compound & space group & method & result \\
\hline
NaBS2O8 & P2/c & r2SCAN & distance to the next valence band 0.04 eV \\
La$_{3}$Pd$_{2}$AgIn$_{3}$ & P-62m, hexagonal & r2SCAN & interband ε2 (3 eV) 12; interband ε2 (5 eV) 6.5 \\
LuBi$_{3}$O$_{6}$ & R-3, rhombohedral & r2SCAN & gap slope with pressure -57.6 meV/GPa; calculated gap slope with log volume 3.50 eV; calculated least direct gap slope with log volume 1.88 eV; hydrostatic bulk modulus 60.7 GPa \\
ordered Ba$_{0.5}$Ca$_{0.5}$Te$_{2}$ & P4/nbm, tetragonal & HSE06 & calculated least direct gap 1.55 eV; calculated band gap with spin-orbit coupling 0.79 eV; calculated least direct gap with spin-orbit coupling 1.48 eV \\